DFT results

## VRuPt2 (space group P4/mmm), 99Ru Mössbauer spectrum
DFT (r2SCAN) results
δ(Ru) relative to metallic Ru: -0.23 mm/s
Ru quadrupole interaction eQV_zz: -0.21 mm/s
electric field gradient Vzz at Ru: -2.77 ×10²¹ V/m²
asymmetry parameter of the electric field gradient at Ru: 0.00

## Ru4InSn6 (space group I-42m), 99Ru Mössbauer spectrum
DFT (r2SCAN) results
δ(Ru) relative to metallic Ru: -0.55 mm/s
Ru quadrupole interaction eQV_zz: 0.80 mm/s
electric field gradient Vzz at Ru: 10.4 ×10²¹ V/m²
asymmetry parameter of the electric field gradient at Ru: 0.27

## PtRuMoV (space group Pmmm, #47), 99Ru Mössbauer spectroscopy
DFT (r2SCAN) results
δ(Ru) relative to metallic Ru: -0.02 mm/s
Ru quadrupole interaction eQV_zz: 0.18 mm/s
electric field gradient Vzz at Ru: 2.30 ×10²¹ V/m²
asymmetry parameter of the electric field gradient at Ru: 0.82

## RhRuLa₂P₂O₂ (space group P4̄m2, #115), 99Ru Mössbauer spectroscopy
DFT (r2SCAN) results
δ(Ru) relative to metallic Ru: -0.38 mm/s

## Rh₄RuY₅ (space group P4/mmm, #123), 99Ru Mössbauer spectroscopy
DFT (r2SCAN) results
δ(Ru) relative to metallic Ru: -0.18 mm/s
Ru quadrupole interaction eQV_zz: 0.22 mm/s
electric field gradient Vzz at Ru: 2.80 ×10²¹ V/m²
asymmetry parameter of the electric field gradient at Ru: 0.00

## RuTh₂Se (space group R3̄m, #166), 99Ru Mössbauer spectroscopy
r2SCAN+rVV10 results
δ(Ru) relative to metallic Ru: 0.65 mm/s
Ru quadrupole interaction eQV_zz: -0.57 mm/s
electric field gradient Vzz at Ru: -7.32 ×10²¹ V/m²
asymmetry parameter of the electric field gradient at Ru: 0.00

## RuNb₆Ta (space group I4/mmm, #139), 99Ru Mössbauer spectroscopy
DFT (r2SCAN) results
δ(Ru) relative to metallic Ru: 0.04 mm/s
Ru quadrupole interaction eQV_zz: 0.12 mm/s
electric field gradient Vzz at Ru: 1.59 ×10²¹ V/m²
asymmetry parameter of the electric field gradient at Ru: 0.00

## RuIr5Ga6 (space group Immm), 99Ru Mössbauer spectrum
DFT (r2SCAN) results
δ(Ru) relative to metallic Ru: -0.67 mm/s
Ru quadrupole interaction eQV_zz: -0.09 mm/s
electric field gradient Vzz at Ru: -1.21 ×10²¹ V/m²
asymmetry parameter of the electric field gradient at Ru: 0.74